Simulation summary

- NbVRu2 (P4/mmm, tetragonal), (110) surface plane, 8.2 Å thick film: DFT (LDA) (remark: doubtful: it includes the strain energy of another functional's geometry) surface energy 3.02 J/m^2
- Sr3Ca5 (R-3m), (11-20) surface, 8.0 Å film: hybrid DFT (HSE06) calculated band gap 0.00 eV
- Pt2Ag3 (P42/m, tetragonal): r2SCAN+SOC D(E) averaged from about 0.2 eV below to about 0.2 eV above EF 0.499 states/eV per atom
- MnCu3Al4 (P4/mmm, tetragonal), (110) surface plane, 10.3 Å thick film: hybrid DFT (HSE06) spin polarization ratio near the Fermi energy -15.98 %, highest spin magnetic moment among all atomic sites 4.113 Bohr magnetons
- SrLaCoH6 (F-43m, cubic): DFT (r2SCAN) net spin moment 0.22 μB/atom
- C40 TaGe2 (P6422), (0001) surface, 4.5 Å film: DFT (r2SCAN) average nearest-neighbor distance ⟨dNN⟩ 2.632 Å, height difference between the highest and lowest nuclei in the film 2.513 Å, shortest interatomic contact 2.632 Å
- Zr3Ti3CoSeS (P-6, hexagonal): hybrid DFT (HSE06) calculated band gap 0.00 eV
- CoNi3 (R-3m, rhombohedral), (10-10) surface plane, 4.9 Å thick film: DFT (r2SCAN) surface energy 2.53 J/m^2
- tolovkite (IrSbS) (P213), Br substituting for S, 1 in 8: DFT (LDA) (remark: doubtful) total spin magnetic moment of the cell 0.000 Bohr magnetons, highest spin magnetic moment among all atomic sites 0.000 Bohr magnetons
- NiAs-type IrSb, (11-20) surface plane, 8.0 Å thick film: r2SCAN+SOC (remark: doubtful: it includes the strain energy of another functional's geometry) surface energy 1.10 J/m^2
- TiRhP (P-62m, hexagonal), (10-10) surface plane, 16.2 Å thick film: hybrid DFT (HSE06) D(E) averaged from about 0.2 eV below to about 0.2 eV above EF 0.441 states/eV per atom
- HfZr5In6 (Immm, orthorhombic), (001) surface plane, 6.6 Å thick film: DFT (r2SCAN) work function Φ 3.93 eV
- BaPdP (P-6m2, hexagonal): DFT-PBEsol D(E) averaged from about 0.2 eV below to about 0.2 eV above EF 0.570 states/eV per atom, mean magnitude of the group velocity on the Fermi surface 4.728 10⁵ m/s, polycrystalline shear modulus in the Voigt-Reuss-Hill approximation 28.02 GPa, VRH Young's modulus 74.94 GPa, c11 128.9 GPa, c12 84.46 GPa
- YNbSi (P4/nmm, tetragonal), (100) surface plane, 9.9 Å thick film: SOGGA work function Φ 3.58 eV
- Ta2W4PS9Se2 (P1, triclinic), two dopants in close proximity: r2SCAN+D3(BJ) unit-cell parameter a 9.127 Å, lattice parameter b 9.193 Å, lattice parameter c 10.25 Å, d_min(P–P) 2.297 Å
- AuGaS2 (R-3m, rhombohedral), (11-20) surface plane, 5.4 Å thick film: hybrid DFT (HSE06) (remark: doubtful: the cell's symmetry or starting geometry may have kept it from a lower structure) surface energy 0.37 J/m^2